Task: estimate the PBE result for orthorhombic GeSi2O6 (C222) (+2% uniaxial strain along [001]).
Answer: lattice parameter a 5.160 Å, b-axis length 9.049 Å, c-axis lattice parameter 5.839 Å, ρ_calc 2.738 g/cm3, average nearest-neighbor distance 1.649 Å and average Poisson strain -0.866 %